Simulation summary

hybrid DFT (HSE06) predicts that an indium–boron defect pair (In_Si–B_Si) in diamond cubic Si (Fd-3m) (remark: another spin is within 0.1 eV) has a net spin moment at charge 0 of 0 Bohr magnetons. r²SCAN with HSE06 band edges predicts that F on O's site in Sr2TiO3F2 (P4/nmm) (site 4f at 0.75 0.25 0.29) (remark: further charges may be stable) has a number of unpaired spins in charge state +1 of 0.00 and a number of unpaired spins in charge state 0 of 1. DFT (r2SCAN) gives a (111)-oriented Heusler Fe2MnSi surface (Mn termination above Fe and, on the other side, Fe termination above Si) a mean surface excess energy per unit area of 2.40 J/m^2 and a mean direction-averaged surface stress (tensile positive) of -0.4 N/m. hybrid DFT (HSE06) gives In on Cd's site in Cu2CdSiSeS3 (Cm) a charge-state transition level (+1/0) referenced to the VBM of 1.64 eV, a charge-state transition level (+1/0) under the CBM of 0.45 eV, a charge-state transition level (0/−1) referenced to the VBM of 1.76 eV and a charge-state transition level (0/−1) under the CBM of 0.33 eV. hybrid DFT (HSE06) predicts that a configurationally random alloy of Ba0.476Pb0.524TiO3 (P4mm) has a calculated VBM–CBM gap of 3.35 eV. PBE0 predicts that a zirconium–nitrogen defect pair (Zr_Al–N_O) in alpha-Al2O3 (R-3c) (remark: N_O–Zr_Al(+4) may not be converged; the host may rearrange around N_O–Zr_Al(+4)) has a pairing energy (positive means attraction) for (N_O-Zr_Al)[+4] from N_O[+3] + Zr_Al[+1] of -0.42 eV. r²SCAN with HSE06 band edges predicts that Si vacancy in SrY2Si3O10 (P-1) (site 2i at 0.17 0.23 0.04) (remark: further charges may be stable) has a charge-state transition level (0/−2) referenced to the VBM of 2.63 eV, a charge-state transition level (0/−2) under the CBM of 4.18 eV, a charge-state transition level (−2/−4) referenced to the VBM of 3.64 eV and a charge-state transition level (−2/−4) under the CBM of 3.17 eV. DFT (r2SCAN) gives N on P's site next to a vacancy of P in zinc-blende InP (F-43m) a charge-state transition level (+3/+1) referenced to the VBM of -0.02 eV and a charge-state transition level (+1/−1) referenced to the VBM of 0.72 eV. hybrid DFT (HSE06) gives a vacancy–fluorine defect pair (V_Ge–F_O) in rutile GeO2 (remark: F_O–v_Ge can rearrange into a lower defect; shallow levels aren't counted) a q_min (most negative stable charge) of -3 e. r²SCAN+rVV10 gives a configurationally random alloy of Mo(S0.243Se0.757)2 (R3m) a formation energy per atom of -0.81 eV atom⁻¹. DFT (r2SCAN) predicts that the (100) surface of Rh2Sn (Pnma) (ending in Rh over Rh) has a surface energy of 1.68 J/m^2. DFT (r2SCAN) gives a (101)-oriented Hf4NbC4 surface (I4/m) (Hf termination above C, Hf and C) a work function of 3.00 eV.